When CH$_{3}$NC(CH$_{2}$)NCH$_{3}$ adsorbed on the Ru(10$\bar{1}$1) surface is calculated with rev-vdW-DF2, the d(C_ads–Ru_surf), shortest is 2.13 angstrom, the d(N_ads–Ru_surf), shortest is 2.04 angstrom, the C–C bond length in the adsorbate is 1.44 angstrom and the longest C–N bond in the adsorbed species is 1.48 angstrom.
When CH$_{3}$C(CH$_{3}$)C(CH$_{3}$)CH$_{3}$ adsorbed on CsCl-type RuSi(110) with Ru/Si termination is calculated with rev-vdW-DF2, the d(C_ads–Ru_surf), shortest is 2.44 angstrom and the longest C-C bond length in the adsorbate is 1.52 angstrom.
We ran RPBE on CF adsorbed on bare RuAl(110) (coverage 1.00 per nm², intact) (remark: at best metastable, as a reacted form is lower in r2SCAN+rVV10) and found that its length of the shortest adsorbate-to-surface C-Ru bond is 1.94 angstrom.